amorphous InGaZnO4 generated with a cooling rate of 3 K/ps, Zn atom (with a share of the trapped electrons; neighbours O at 2.01, 2.01 and 2.01 Å; nearest metal In at 2.57 Å; 4.3 Å from the defect) at interstitial H (charge -1; as a hydroxyl; nearest metals Ga at 2.4 Å, In at 2.4 Å, Zn at 2.4 Å, In at 2.7 Å and Ga at 3.4 Å) by DFT (r2SCAN) (remark: a learned potential made the glass; metals trap two of the electrons, and in HSE06 such forms are almost never as stable as charge +1; includes a lasting rearrangement of the glass) -> gain of s electrons in the atom's sphere (relative to the same atom without the defect) 0.06